Computed values

Compound & Symmetry & System & measured & Method & Remark & Result \\
\hline
(111)-oriented L12 Al$_3$Tm surface & - & 4.8 Å thick & - & DFT-r2SCAN & doubtful & surface energy 1.25 J/m² \\
CoPd & P3m1 & - & CoPd (phase not stated): ordered moment 2 μB (for Co, neutron diffraction) & r2SCAN+rVV10 & - & density of states within about 0.4 eV of the Fermi level 0.861 states/eV per atom; spin polarisation near the Fermi level -57.33 %; largest spin moment on one atom 2.080 μB \\
MgZr3C2 & P63/mmc & neutral Ar interstitial, 36-atom cell, from the pure elements & - & DFT-PBEsol & - & defect formation energy 3.14 eV \\
TiSnF$_6$ & C2/c & - & - & DFT-r2SCAN & - & lattice constant a 9.757 Å; lattice constant b 5.016 Å; lattice constant c 9.918 Å \\
rock-salt zinc oxide & Fm$\bar{3}$m & substitutional Sn impurity at the Zn site ($\mathrm{Sn_{Zn}}$), 1 of 27 replaced & - & SevenNet-0 (machine-learned potential) & - & substitution energy 1.94 eV \\
Al$_3$Ti$_6$C$_2$N & P6$_3$22 & - & - & DFT (LDA) & doubtful: it includes the strain energy of another functional's geometry & energy of mixing from Ti2AlN and Ti2AlC in the P63/mmc structure -11.48 meV/atom \\
Au$_5$AgO$_4$ & C2/m & - & - & MACE-MPA-0 (machine-learned potential) & - & transverse speed of sound in a polycrystal 1.164 km/s; elastic Debye temperature 150.9 K \\
Cu$_4$Ba$_3$P$_4$ & P$\bar{3}$m1 & - & - & DFT-HSE06 & - & density of states within about 0.4 eV of the Fermi level 0.328 states/eV per atom \\